Task: estimate the transition-state theory on r²SCAN+rVV10 result for the reaction [C2H3O2]* + Mo(cht)(CO)3 → [C2H3O2]Mo(cht)(CO)2* + CO (Mo(cht)(CO)3 = tricarbonyl(cycloheptatriene)molybdenum) at a full inhibitor layer of acetic acid (bound by AcOH + OH* → C2H3O2* + H2O; 5.4 per nm²) on a-Al2O3 slab with 7.2 surface OH per nm² (1.11 nm² cell, gas at 10 Pa) (remark: not checked against measurements; one patch of a glass that a learned potential made; the reference layer relaxed to a lower form; the slab has a lower form; with estimated vibrations).
Answer: Arrhenius activation energy of desorption of the gaseous product (250 °C) 0.23 eV, log10 of the prefactor of desorption of the gaseous product in s⁻¹ (250 °C) 14.3 and log10 of the rate constant of desorption of the gaseous product in s⁻¹ (250 °C) 12.1

Task: estimate the transition-state theory on rev-vdW-DF2//r²SCAN+rVV10 result for the reaction O-H* + HfCp2Me2 → O-Hf(C5H5)2Me* + CH4 (HfCp2Me2 = bis(cyclopentadienyl)dimethylhafnium) on methylated a-SiO2 slab modeling SiOCH, bearing 2.8 Si-CH3 groups and 1.4 OH groups per nm² (1.45 nm² cell, gas at 10 Pa) (remark: not checked against measurements; one patch of a glass that a learned potential made; the slab may have a lower form).
Answer: Arrhenius activation energy of desorption of the gaseous product (250 °C) 0.05 eV and log10 of the rate constant of desorption of the gaseous product in s⁻¹ (250 °C) 12.0

Q: What does transition-state theory on r²SCAN+rVV10 give for the reaction NH2* + OctSH → C8H17S* + NH3 (OctSH = 1-octanethiol) on a-Si3N4 surface bearing 4.3 NH2 groups and 4.3 NH groups per nm² (2.33 nm² cell, gas at 10 Pa) (remark: not checked against measurements; its edge-sharing tetrahedra may be unusually reactive; one patch of a glass that a learned potential made; the slab has a lower form)?
A: The Arrhenius activation energy of desorption of the gaseous product (250 °C) is 0.42 eV, the log10 of the prefactor of desorption of the gaseous product in s⁻¹ (250 °C) is 14.8 and the log10 of the rate constant of desorption of the gaseous product in s⁻¹ (250 °C) is 10.7.

Task: estimate the transition-state theory on ωB97M-V//r²SCAN+rVV10 result for the reaction Mo(CO)6 → Mo(CO)5* + CO on AlN(0001) with every outermost Al atom capped, 75% by NH2 and 25% by NH3 (1.00 nm² cell, gas at 10 Pa) (remark: not checked against measurements; the polar slab has an unscreened field).
Answer: Arrhenius activation energy of desorption of the gaseous product (250 °C) 0.11 eV and log10 of the rate constant of desorption of the gaseous product in s⁻¹ (250 °C) 12.7